Calculated properties

Q: What does r2SCAN give for the potassium lithium oxide KLiO (P4/nmm)?
A: The calculated band gap is 3.98 eV.

Task: estimate the LAK result for MgHgSn2As3P (P1) (under biaxial strain of +2.25% in the (001) plane, other dimensions fixed).
Answer: calculated band gap 0.35 eV

Task: estimate the PBEsol result for Ag2ZnSnS2Se2 (Fmm2).
Answer: calculated band gap 0.00 eV

Task: estimate the r2SCAN result for Nb4TiCN4 (P-6m2).
Answer: calculated band gap 0.00 eV